{"compound": "substrate-free ZrO2 film with a thickness of 10 cation layers, cut parallel to the (011) plane of the polar Pca21 crystal", "system": "polar axis c, bare", "method": "r2SCAN+rVV10", "remark": "not checked against measurements; it may have no barrier to the lower form; only metastable", "eff. coordination no., cation layer 7 from the positive-polarization side": 6.3, "eff. coordination no., cation layer 8 from the positive-polarization side": 6.6, "eff. coordination no., cation layer 9 from the positive-polarization side": 6.1, "eff. coordination no., cation layer 10 from the positive-polarization side": 5.3}